Simulation summary

## hexagonal BaAuGe (P6̄m2), (112̄0) facet, 4.4 Å thin film
PET-OMat-S (machine-learned potential) results
specific surface energy: 0.6 J/m^2

## hexagonal americium trichloride (P6₃/m), (0001) facet, 8.2 Å thin film
PBEsol+SOC results
magnetic moment per atom: 1.4 μB per atom

## rhombohedral Nb₂Cr₃Al (R3̄m), neutral Nb vacancy, 24-atom host supercell
r2SCAN results
DOS within ~0.4 eV of E_F: 0.755 states/eV per atom

## monoclinic Ni₆AuZn₅ (P2/m), (0 0 1) facet, 6.2 Å thin film
r2SCAN results
average nearest-neighbor distance ⟨d_NN⟩: 2.480 Å
film thickness (nucleus to nucleus): 4.387 Å
minimum interatomic distance: 2.463 Å